r²SCAN+rVV10 gives polar orthorhombic (Pca21) ZrO2 with S on 1.56% of the anion sites (stress-free, Zr32O63S cell) an ECN of Zr of 6.7, a mean bond length around Zr of 2.151 Å, an ECN of O of 3.4, a mean bond length around O of 2.148 Å, an ECN of S of 3.3 and a mean bond length around S of 2.453 Å.